First-principles data

HSE06 hybrid DFT predicts that Nb substituting for Ta in Ba2LaTaO6 (space group R-3) (14.3% Nb) has an a-axis length of 6.140 Å, a c lattice constant of 14.79 Å, a ⟨dNN⟩ (dopant site, 6-fold coordination) of 1.996 Å and a volume change per atom of -0.042 %.
r2SCAN meta-GGA predicts that a Ni_Al center (site 1 of 2) in Al3Pt12W (space group P4/mmm, #123) (site fraction 1/6) has an a-axis length of 3.906 Å, a c lattice constant of 15.63 Å, a ⟨dNN⟩ (dopant site, 12-fold coordination) of 2.752 Å and a volume change per atom of -0.242 %.
r2SCAN meta-GGA predicts that W substituting for V in BaMgAg2V2O8 (space group P-3) (1 in 6) has an a-axis length of 5.557 Å, a c lattice constant of 7.213 Å, a ⟨dNN⟩ (dopant site, 4-fold coordination) of 1.787 Å and a volume change per atom of 1.720 %.
r2SCAN meta-GGA gives Si substituting for In in PtIn2 (space group Fm-3m) (1 in 16) an a-axis length of 6.368 Å, a ⟨dNN⟩ (dopant site, 4-fold coordination) of 2.543 Å and a volume change per atom of -1.664 %.
r2SCAN meta-GGA predicts that a Mn_Ti center in B2 RuTi (doped with 6.25% manganese) has an a-axis length of 3.065 Å, a ⟨dNN⟩ (dopant site, 8-fold coordination) of 2.691 Å and a volume change per atom of -0.126 %.
DFT (PBEsol) gives Ni12Ti (space group I4/mmm, #139) an a-axis length of 7.945 Å and a c lattice constant of 4.565 Å.
r2SCAN+D3(BJ) predicts that a Rh_Pt center in 1T-PtSe2 (space group P-3m1, #164) (site fraction 1/9) has an a-axis length of 3.736 Å, a c lattice constant of 5.097 Å, a ⟨dNN⟩ (dopant site, 6-fold coordination) of 2.483 Å and a volume change per atom of -2.281 %.
r2SCAN meta-GGA gives a K_Sr center (site 3 of 3) in δ-O3SiSr (site fraction 1/6) an a-axis length of 6.925 Å, a lattice constant b of 6.918 Å, a c lattice constant of 9.906 Å, a ⟨dNN⟩ (dopant site, 6-fold coordination) of 2.871 Å and a volume change per atom of 1.623 %.
DFT (PBEsol) predicts that a Co_Ni center (site 1 of 2) in Ni4O8Sr (space group R-3m, #166) (doped with 6.25% cobalt) has an a-axis length of 5.644 Å, a c lattice constant of 17.52 Å, a ⟨dNN⟩ (dopant site, 6-fold coordination) of 1.881 Å and a volume change per atom of -0.524 %.
r2SCAN meta-GGA predicts that Ag2AlS4Tl (space group I-4, #82) has an a-axis length of 5.831 Å and a c lattice constant of 10.98 Å.
DFT (PBEsol) predicts that a Co_Cu center (4-fold site) in Cu3Mn3Se8 (space group R-3m, #166) (site fraction 1/6) (remark: doubtful) has an a-axis length of 7.046 Å, a c lattice constant of 17.90 Å, a ⟨dNN⟩ (dopant site, 4-fold coordination) of 2.260 Å and a volume change per atom of -0.971 %.
r2SCAN meta-GGA predicts that La3NiSn (space group P6_3/mmc, #194) has an a-axis length of 7.553 Å and a c lattice constant of 5.794 Å.
r2SCAN meta-GGA gives In substituting for Si in Mg2SiO4 (space group P-3m1) (12.5% In) an a-axis length of 5.946 Å, a c lattice constant of 4.853 Å, a ⟨dNN⟩ (dopant site, 4-fold coordination) of 2.029 Å and a volume change per atom of 1.937 %.
r2SCAN meta-GGA gives Sr substituting for La (next to 6 La and 6 Sc) in La2Sc (space group R32) (1 in 16) an a-axis length of 6.361 Å, a c lattice constant of 17.09 Å, a ⟨dNN⟩ (dopant site, 12-fold coordination) of 3.725 Å and a volume change per atom of 1.394 %.
r2SCAN meta-GGA gives AgHfPd6 (space group P4/mmm, #123) an a-axis length of 3.975 Å and a c lattice constant of 7.939 Å.
HSE06 hybrid DFT predicts that a Cd_Al center in CaTi2O4-type Al2MgO4 (site fraction 1/20) has an a-axis length of 2.795 Å, a lattice constant b of 9.233 Å, a c lattice constant of 9.396 Å, a ⟨dNN⟩ (dopant site, 6-fold coordination) of 2.143 Å and a volume change per atom of 2.055 %.
r2SCAN meta-GGA predicts that a Nb_Mo center (site 2 of 4) in Mo3Ta2 (space group P4/mmm, #123) (doped with 8.33% niobium) has an a-axis length of 3.204 Å, a c lattice constant of 16.11 Å, a ⟨dNN⟩ (dopant site, 8-fold coordination) of 2.811 Å and a volume change per atom of 0.584 %.
r2SCAN meta-GGA predicts that a Zn_Ga center in CaGa2Rh3 (space group P6/mmm, #191) (site fraction 1/12) has an a-axis length of 5.576 Å, a c lattice constant of 3.802 Å, a ⟨dNN⟩ (dopant site, 6-fold coordination) of 2.514 Å and a volume change per atom of -0.144 %.
r2SCAN+rVV10 predicts that CGe (space group P6_3/mmc, #194) has an a-axis length of 3.214 Å and a c lattice constant of 7.196 Å.
r2SCAN meta-GGA gives a Ge_Sn center in AlAu2BaSn (space group Cmme, #67) (site fraction 1/6) an a-axis length of 6.724 Å, a lattice constant b of 6.777 Å, a c lattice constant of 10.62 Å, a ⟨dNN⟩ (dopant site, 4-fold coordination) of 2.818 Å and a volume change per atom of -1.103 %.
When CoPt3 (Pm-3m) is measured, a = 3.84 Å (L1_2). r2SCAN meta-GGA gives L12 CoPt3 an a-axis length of 3.870 Å, a D_calc of 18.46 g/cc, a mean nearest-neighbour (NN) spacing of 2.737 Å and a separation of the closest pair of atoms of 2.737 Å.
r2SCAN meta-GGA gives HfTi2N (space group Cmmm) an a-axis length of 4.600 Å, a lattice constant b of 8.458 Å, a c lattice constant of 3.047 Å, a D_calc of 8.075 g/cc, a mean nearest-neighbour (NN) spacing of 2.110 Å and a separation of the closest pair of atoms of 2.047 Å.
r2SCAN meta-GGA predicts that a B_C center (site 4 of 6) in C3PbSi2 (space group P3m1, #156) (doped with 16.7% boron) has an a-axis length of 3.304 Å, a c lattice constant of 16.78 Å, a ⟨dNN⟩ (dopant site, 4-fold coordination) of 2.045 Å and a volume change per atom of 3.371 %.
r2SCAN meta-GGA gives BaMgAuGe2 (space group F222) an a-axis length of 6.416 Å, a lattice constant b of 6.420 Å, a c lattice constant of 11.23 Å, a D_calc of 7.237 g/cc, a mean nearest-neighbour (NN) spacing of 2.819 Å and an average distance from Ge to its 5 nearest neighbors of 2.699 Å.
r2SCAN meta-GGA predicts that Mo substituting for Nb in WC-type NbN (space group P-6m2) (25% Mo) has an a-axis length of 2.935 Å, a c lattice constant of 2.855 Å, a ⟨dNN⟩ (dopant site, 6-fold coordination) of 2.211 Å and a volume change per atom of -1.959 %.
r2SCAN meta-GGA predicts that a Sb_Te center (site 1 of 3) in Cd3HgSeTe3 (space group P1, #1) (site fraction 1/12) has an a-axis length of 4.554 Å, a lattice constant b of 7.899 Å, a c lattice constant of 7.933 Å, a ⟨dNN⟩ (dopant site, 4-fold coordination) of 2.753 Å and a volume change per atom of -0.261 %.
r2SCAN meta-GGA gives NaCdSb (space group P4/nmm) an a-axis length of 4.639 Å and a c lattice constant of 7.693 Å.
r2SCAN+D3(BJ) gives a Te_Se center in AlAtSe (space group C2/m, #12) (site fraction 1/12) an a-axis length of 15.12 Å, a lattice constant b of 3.977 Å, a c lattice constant of 7.229 Å, a ⟨dNN⟩ (dopant site, 3-fold coordination) of 2.656 Å and a volume change per atom of 1.232 %.
DFT (PBEsol) predicts that a Si_In center (site 1 of 2) in InSb-IV (space group Cmcm, #63) (site fraction 1/12) (remark: doubtful: the cells may differ in a second way, such as a distortion that only some of them made, so their differences needn't come from the stated change) has an a-axis length of 6.003 Å, a lattice constant b of 6.003 Å, a c lattice constant of 18.27 Å, a ⟨dNN⟩ (dopant site, 8-fold coordination) of 3.216 Å and a volume change per atom of 0.703 %.
r2SCAN meta-GGA predicts that a W_Mn center in G-phase Al12Mn (site fraction 1/4) has an a-axis length of 7.448 Å, a ⟨dNN⟩ (dopant site, 12-fold coordination) of 2.703 Å and a volume change per atom of 1.336 %.
r2SCAN meta-GGA predicts that a Zr_Ti center in O6SnTi2 (space group P-31m, #162) (site fraction 1/6) has an a-axis length of 5.073 Å, a c lattice constant of 4.450 Å, a ⟨dNN⟩ (dopant site, 6-fold coordination) of 2.065 Å and a volume change per atom of 2.464 %.
r2SCAN meta-GGA gives a Sn_Sc center in ScTe (space group P6_3/mmc, #194) (doped with 25% tin) an a-axis length of 4.093 Å, a c lattice constant of 15.64 Å, a ⟨dNN⟩ (dopant site, 6-fold coordination) of 3.532 Å and a volume change per atom of 11.67 %.